Calculated properties

(111) surface of iridium with 25% of its fcc hollows occupied by oxygen in a 2×2 superstructure, surface Ir atom (bonded to 9 Ir, and to Al of the adsorbate; 1.2 Å below the adsorbate-free surface's top heavy atom) beside reacted AlHMe2 (split into CH3Al (on Ir and O), H (on Ir) and CH3 (on O)), areal coverage of 0.98 per square nanometer | r²SCAN on r²SCAN+rVV10 geometries (remark: other products may be lower) | Bader charge on Ir in the ground state: -0.51 e | net Bader charge of the core-ionized iridium atom, core-hole charge included: -0.62 e
one Ir atom on suspended single-layer 1H-MoS₂ with two vertically aligned S vacancies, one per face, relaxed adsorption geometry | r²SCAN+rVV10 | Bader charge of Ir: -0.38 e | Hirshfeld spin moment of Ir: 0.77 μ_B | total magnetisation: 1 μ_B | distance of closest approach between Ir and Mo atoms: 2.52 Å